* monoclinic Na2HgSiSSe3 [Cm]: r2SCAN electron effective mass 0.20 m_e